| compound | system | method | remark | initial-state oxygen 1s core-electron binding energy minus its mean value in the film without defects [eV] | change in the atom's initial-state O 1s binding energy on introducing the defect [eV] |
|---|---|---|---|---|---|
| non-crystalline InGaZnO4 | O atom (bonded to 1 In and 3 Zn; 3.95 Å from the defect) at interstitial H (charge -1; as a hydroxyl; nearest metals Zn at 2.5 Å, Ga at 2.6 Å, Ga at 2.6 Å, Zn at 2.7 Å and In at 3.0 Å) | r2SCAN | not checked against measurements; a learned potential made the glass; it may ionize in a larger cell; metals trap two of the electrons, and in HSE06 such forms are almost never as stable as charge +1; includes a lasting rearrangement of the glass; without the cell's charged background, about 0.2 eV higher per unit of positive charge; with the core hole its sign may differ | -0.14 | -0.05 |
| a-InGaZnO (In:Ga:Zn = 3:2:1) | O atom (bonded to 2 In, 1 Ga and 1 Zn; 2.86 Å from the defect) at an O vacancy holding one H (charge +1; as H on metal; the missing O was bonded to 2 In and 1 Zn; nearest metals In at 1.9 Å, Zn at 2.3 Å, In at 2.6 Å, Ga at 2.9 Å and Ga at 3.3 Å) | r2SCAN | not checked against measurements; a learned potential made the glass; includes a lasting rearrangement of the glass; without the cell's charged background, about 0.2 eV higher per unit of positive charge; with the core hole its sign may differ | 1.06 | 0.09 |
| amorphous In-Ga mixed oxide with a molar In-to-Ga ratio of 2:1 | O atom (bonded to 3 In; 2.68 Å from the defect) at an O vacancy holding one H (charge +1; as H on metal; the missing O was bonded to 3 In and 1 Ga; nearest metals In at 2.1 Å, Ga at 2.1 Å, In at 2.4 Å, In at 2.6 Å and In at 3.3 Å) | r2SCAN | not checked against measurements; a learned potential made the glass; without the cell's charged background, about 0.2 eV higher per unit of positive charge; with the core hole its sign may differ | 0.18 | 0.06 |
| amorphous In-Zn mixed oxide with a molar In-to-Zn ratio of 1:3 | O atom (bonded to 3 In and 1 Zn; 3.05 Å from the defect) at an O vacancy holding two H (charge +2; as one H on metal and a hydroxyl; the missing O was bonded to 1 In and 3 Zn; nearest metals Zn at 2.0 Å, Zn at 2.3 Å, Zn at 2.4 Å, In at 2.4 Å and Zn at 3.2 Å) | r2SCAN | not checked against measurements; a learned potential made the glass; without the cell's charged background, about 0.2 eV higher per unit of positive charge; with the core hole its sign may differ | 0.15 | 0.13 |
| amorphous In-Ga mixed oxide with a molar In-to-Ga ratio of 3:1 | O atom (bonded to 3 In; 2.96 Å from the defect) at an O vacancy (charge 0; the missing O was bonded to 4 In; nearest metals In at 1.9 Å, In at 2.1 Å, In at 2.3 Å, In at 3.0 Å and Ga at 3.2 Å) | r2SCAN | not checked against measurements; a learned potential made the glass; it may ionize in a larger cell; with the core hole its sign may differ | -0.34 | -0.05 |
| amorphous In-Ga-Zn oxide (In:Ga:Zn = 1:1:2) | O atom (bonded to 1 In, 1 Ga and 1 Zn; 3.56 Å from the defect) at an O vacancy holding one H (charge -1; as H on metal; the missing O was bonded to 2 Ga and 1 Zn; nearest metals In at 1.8 Å, Zn at 2.1 Å, Ga at 2.7 Å, In at 3.0 Å and Ga at 3.1 Å) | r2SCAN | not checked against measurements; a learned potential made the glass; it may ionize in a larger cell; metals trap two of the electrons, and in HSE06 such forms are almost never as stable as charge +1; without the cell's charged background, about 0.2 eV higher per unit of positive charge; with the core hole its sign may differ | -0.38 | 0.07 |
| amorphous Ga-Zn oxide (Ga:Zn = 1:2) | O atom (bonded to 1 Ga and 3 Zn; 3.12 Å from the defect) at an O vacancy (charge +2; the missing O was bonded to 2 Ga and 2 Zn; nearest metals Zn at 1.6 Å, Zn at 2.1 Å, Ga at 2.4 Å, Ga at 2.9 Å and Zn at 3.1 Å) | r2SCAN | not checked against measurements; a learned potential made the glass; includes a lasting rearrangement of the glass; without the cell's charged background, about 0.2 eV higher per unit of positive charge; with the core hole its sign may differ | 0.40 | -0.08 |
| a-InGaZnO (In:Ga:Zn = 5:1:6) | O atom (neighbours Zn at 2.06 Å (which has 4 O), In at 2.09 Å (4 O), In at 2.12 Å (5 O); 2.04 Å from the defect) at an O vacancy (charge +2; the missing O was bonded to 4 In; nearest metals In at 1.8 Å, In at 2.2 Å, In at 2.2 Å, In at 2.8 Å and In at 3.6 Å) | r2SCAN | not checked against measurements; a learned potential made the glass; includes a lasting rearrangement of the glass; without the cell's charged background, about 0.2 eV higher per unit of positive charge; with the core hole its sign may differ | 0.51 | 1.17 |
| a-InGaZnO (In:Ga:Zn = 1:3:2) | O atom (bonded to 1 Ga and 2 Zn; 2.71 Å from the defect) at interstitial H (charge +1; as a hydroxyl; nearest metals Zn at 2.2 Å, Zn at 2.4 Å, Ga at 2.4 Å, Zn at 2.5 Å and Zn at 2.5 Å) | r2SCAN | not checked against measurements; a learned potential made the glass; without the cell's charged background, about 0.2 eV higher per unit of positive charge; with the core hole its sign may differ | -0.02 | 0.12 |
| a-InGaZnO (In:Ga:Zn = 1:4:1) | O atom (bonded to 1 Ga and 2 Zn; 2.68 Å from the defect) at interstitial H (charge -1; as H on metal; nearest metals Ga at 1.6 Å, Zn at 2.5 Å, Ga at 2.7 Å, In at 2.9 Å and In at 3.3 Å) | r2SCAN | not checked against measurements; a learned potential made the glass; usually not the lowest form at this charge; without the cell's charged background, about 0.2 eV higher per unit of positive charge; with the core hole its sign may differ | -0.16 | -0.03 |
| a-InGaZnO (In:Ga:Zn = 2:1:1) | O atom (bonded to 3 In and 1 Ga; 2.90 Å from the defect) at an O vacancy holding one H (charge +1; as H on metal; the missing O was bonded to 4 In; nearest metals In at 2.0 Å, In at 2.3 Å, In at 2.5 Å, In at 2.7 Å and In at 3.6 Å) | r2SCAN | not checked against measurements; a learned potential made the glass; without the cell's charged background, about 0.2 eV higher per unit of positive charge; with the core hole its sign may differ | 0.34 | 0.11 |
| amorphous Ga-Zn oxide (Ga:Zn = 2:1) | O atom (neighbours Ga at 1.80 Å (which has 4 O), Ga at 1.85 Å (4 O), Zn at 2.00 Å (4 O); 3.36 Å from the defect) at an O vacancy (charge +2; the missing O was bonded to 2 Ga and 1 Zn; nearest metals Zn at 2.6 Å, Ga at 2.9 Å, Ga at 3.0 Å, Ga at 3.1 Å and Ga at 3.2 Å) | r2SCAN | not checked against measurements; a learned potential made the glass; without the cell's charged background, about 0.2 eV higher per unit of positive charge; with the core hole its sign may differ | 0.08 | 0.62 |
| amorphous In-Ga mixed oxide with a molar In-to-Ga ratio of 1:1 | O atom (neighbours Ga at 1.95 Å (which has 3 O), In at 2.23 Å (6 O), In at 2.23 Å (6 O), In at 2.37 Å (6 O); 2.6 Å from the defect) at an O vacancy (charge 0; the missing O was bonded to 1 In and 2 Ga; nearest metals Ga at 1.7 Å, Ga at 1.7 Å, In at 2.5 Å, In at 2.9 Å and Ga at 3.2 Å) | r2SCAN | not checked against measurements; a learned potential made the glass; with the core hole its sign may differ | 0.11 | 0.69 |
| amorphous In-Ga mixed oxide with a molar In-to-Ga ratio of 1:2 | O atom (bonded to 2 In and 1 Ga; to 2 In and 2 Ga without the defect; 2.69 Å from the defect) at interstitial H (charge +1; as a hydroxyl; nearest metals Ga at 2.3 Å, In at 2.5 Å, Ga at 2.7 Å, Ga at 2.8 Å and In at 3.1 Å) | r2SCAN | not checked against measurements; a learned potential made the glass; without the cell's charged background, about 0.2 eV higher per unit of positive charge; with the core hole its sign may differ | -0.55 | -0.04 |
| a-InGaZnO (In:Ga:Zn = 2:2:1) | O atom (bonded to 3 In; 2.54 Å from the defect) at interstitial H (charge -1; as H on metal; nearest metals Ga at 1.8 Å, In at 2.0 Å, In at 2.7 Å, In at 3.0 Å and Ga at 3.0 Å) | r2SCAN | not checked against measurements; a learned potential made the glass; usually not the lowest form at this charge; without the cell's charged background, about 0.2 eV higher per unit of positive charge; with the core hole its sign may differ | -0.02 | -0.12 |
| a-InGaZnO (In:Ga:Zn = 4:2:3) | O atom (bonded to 1 In, 1 Ga and 1 Zn; 2.30 Å from the defect) at interstitial H (charge +1; as a hydroxyl; nearest metals Zn at 2.5 Å, In at 2.6 Å, Ga at 2.6 Å, In at 3.3 Å and Ga at 3.4 Å) | r2SCAN | not checked against measurements; a learned potential made the glass; includes a lasting rearrangement of the glass; without the cell's charged background, about 0.2 eV higher per unit of positive charge; with the core hole its sign may differ | -0.16 | -0.03 |